compound	space group	system	theory	remark	result
gas-phase reaction MoF5(OH) → MoF5 + OH	-	-	CCSD(T)//PBE0-D3(BJ)	not checked against measurements	bond dissociation enthalpy at 298 K 273.9 kJ mol⁻¹
amorphous In-Ga-O with In:Ga = 2:1	-	O atom (neighbours Ga at 1.91 Å (which has 4 O), In at 2.15 Å (4 O), In at 2.23 Å (6 O), In at 2.30 Å (5 O); 2.61 Å from the defect) at an O vacancy holding one H (charge -1; as H on metal; the missing O was bonded to 3 In and 1 Ga; nearest metals In at 1.7 Å, Ga at 2.2 Å, In at 2.2 Å, Ga at 2.5 Å and Ga at 3.5 Å)	HSE06 ΔSCF on r²SCAN geometries	not checked against measurements; a learned potential made the glass; metals trap two of the electrons, and in HSE06 such forms are almost never as stable as charge +1; without the cell's charged background, about 0.2 eV higher per unit of positive charge	O 1s BE shift vs. mean O BE of the defect-free film 0.19 eV
clean Ir(111) surface	-	C atom (in C14H17Ru; bonded to 3 C, and to Ir of the surface) of reacted Ru(EtCp)2 (split into C14H17Ru (on Ir) and H (on Ir)), surface concentration Γ = 0.98 nm⁻²	r²SCAN ΔSCF on r²SCAN+rVV10 geometries	its lab check passed, but had no case like this; other products may be lower	C 1s binding energy (referenced to the Fermi level, calibrated to one measured line) 284.34 eV
CsCl-type RuGa	-	-	r²SCAN + SOC	not checked against measurements	ρ₀λ product (constant mean free path approximation) 5.93 ×10⁻¹⁶ Ω m²
H-covered Si(001)-2×1, strained by −3.0% in its plane	-	reaction C (second layer) + Si (top layer) → C (top layer) + Si (second layer) (direct exchange between the top two layers; the two bonded atoms swap places directly, with no adatom or vacancy to help), 2.22 nm² cell	rev-vdW-DF2//r²SCAN+rVV10	not checked against measurements	reaction energy, E(products) − E(reactants) -0.14 eV
Cl2 adsorbed on a freestanding MoS2 monolayer with one S vacancy per 16 top-layer S sites	-	coverage 0.72 per nm², reacted: split into Cl (unbound) and Cl (on Mo), 1 Cl-Cl bond opened	r²SCAN+rVV10	not checked against measurements; other products may be lower	adsorption energy with surface reaction, referenced to the gas-phase molecule (exothermic negative) -2.45 eV
molybdenum (Mo)	Im-3m, No. 229	freestanding NW (wire axis ∥ [110], D = 0.6 nm), 8 atoms/cell	RPBE on rescaled r²SCAN geometries	this method missed its lab check on elements' work functions	work function 3.79 eV
trimethyl(pyrrolidino)silane adsorbed on hydroxylated monoclinic ZrO2(-111), with 4.5 bridging OH per nm²	-	molecularly adsorbed at 0.75 per nm²	RPBE-D3//r²SCAN+rVV10	not checked against measurements	binding energy to the surface (negative if bound) -1.04 eV
aqueous-phase Ge–H hydrolysis of GeH3-H by H2O	-	direct reaction in pure water with 3 more waters included explicitly, no intermediate adduct	ωB97M-V/C-PCM//B3LYP-D4	this method missed its lab check	ΔG of the reactant complex vs. separated reactants (25 °C) 25.9 kJ mol⁻¹; free energy barrier measured from the isolated reactants at 25 °C for forming Ge–O and breaking Ge–H with 4 H transfers 197.1 kJ mol⁻¹; Gibbs free energy of the product complex relative to the separated reactants at 25 °C 16.8 kJ mol⁻¹
a-InGaZnO (In:Ga:Zn = 1:1:4)	-	Ga atom (bonded to 4 O; 3.67 Å from the defect) at an O vacancy (charge +2; the missing O was bonded to 2 In and 2 Zn; nearest metals Zn at 2.4 Å, In at 2.4 Å, In at 2.4 Å, Zn at 2.9 Å and Zn at 3.4 Å)	r2SCAN	not checked against measurements; a learned potential made the glass; without the cell's charged background, about 0.2 eV higher per unit of positive charge; with the core hole its sign may differ	Ga 1s BE shift (initial state only) vs. mean Ga BE of the defect-free film -0.06 eV; initial-state Ga 1s core-level binding energy shift relative to the same atom in the defect-free structure 0.14 eV
germanium-I	-	nickel substitutional (Ni_{Ge})	DD-RSH-CAM	a further charge may be stable; a charge may not be stable; this method missed its lab check	lowest thermodynamically stable charge state -2 e
InGaZnO4 (amorphous)	-	Ga atom (bonded to 5 O; 2.56 Å from the defect) at interstitial H (charge +1; as a hydroxyl; nearest metals Ga at 2.6 Å, In at 2.6 Å, Zn at 2.6 Å, Zn at 2.9 Å and Ga at 3.2 Å)	r2SCAN	not checked against measurements; a learned potential made the glass; includes a lasting rearrangement of the glass; without the cell's charged background, about 0.2 eV higher per unit of positive charge; with the core hole its sign may differ	Ga 1s BE shift (initial state only) vs. mean Ga BE of the defect-free film 0.20 eV; initial-state Ga 1s core-level binding energy shift relative to the same atom in the defect-free structure -0.11 eV